DFT results

r2SCAN+rVV10 predicts that the reaction Al-O-H* + InMe3 → Al-O-InMe2* + CH4 (next cycle's ligand exchange; following O-H* + AlMe3 → O-AlMe2* + CH4 and then O-AlMe2* + H2O → O-AlMe(OH)* + CH4 and then O-AlMe(OH)* + H2O → O-Al(OH)2* + CH4; the grafted Al is bonded to one O and one OH of the surface) on (101)-oriented alpha-cristobalite SiO₂ with a silanol number of 4.9 OH/nm2 (all single silanols) (computational cell spanning 1.63 nm^2) (remark: the reference surface relaxed to a lower form; the starting fragment isn't quite the equation's) has a highest occupied orbital energy E_HOMO of the reacted slab (vacuum level at zero, any gaseous product desorbed) of -6.82 eV, an E_LUMO − E_vac of the slab after reaction, with any gaseous byproduct removed of -1.06 eV and a difference in surface-normal dipole per cell, reacted surface without any gaseous product minus the step's starting surface (positive towards the vacuum) of 0.60 e Å.
r2SCAN+rVV10 predicts that the reaction O-H* + MgCp2 → O-Mg(C5H5)* + CpH (first ligand exchange) on hydroxylated m-HfO₂(-111) with 2.3 terminal and 2.3 bridging OH per nm² (computational cell spanning 1.31 nm^2) has a vacuum-referenced highest occupied level of the unreacted slab of -7.02 eV and a vacuum-referenced LUMO level of the slab prior to the reaction of -2.18 eV.
r2SCAN+rVV10 gives the etch step (*Si)3Si(CH3) + HCl(g) → (*Si)3SiCl + CH4(g) (HCl replacing CH3) on Si(111), with one CH3 on each top Si atom (1.15 nm² cell) (remark: its k-points omit Γ, so the gap may be too wide) a vacuum-aligned HOMO level of the starting slab of -4.10 eV, an E_LUMO − E_vac of the slab before reaction of -2.71 eV and a highest occupied orbital energy ε_HOMO of the slab relative to E_vac (post-step, any volatile product removed) of -4.36 eV.
r2SCAN+rVV10 predicts that the etch step (*Ge)2(*GeH)GeH + Br(g) → (*Ge)2(*GeH)Ge• + HBr(g) (Br• taking H) on Ge(100)-2×1 with the dangling bond of every dimer atom saturated by one H (lateral cell size: 1.28 nm²) (remark: its k-points omit Γ, so the gap may be too wide; the path is probably at a poor site) has a highest occupied orbital energy ε_HOMO of the slab relative to E_vac (post-step, any volatile product removed) of -4.94 eV and a vacuum-referenced energy of the slab's lowest unoccupied state after reaction and desorption of any volatile product of -4.18 eV.